Calculated properties

Within PBE, Al8 As1 P7 in Cm, no. 8 is found to have a longitudinal sound velocity v$_l$ (polycrystalline) of 7.565 km s⁻¹, a polycrystalline transverse sound velocity of 4.311 km s⁻¹ and a Debye temperature from elastic wave velocities of 515.6 K.